Compound, Space group, System, Theory, Energy of formation [eV]
HfZr2Pd4As4, P1, "neutral arsenic vacancy defect (VAs) (site 2 of 4), 33 atoms per supercell, pure elements as reference", r2SCAN, 3.26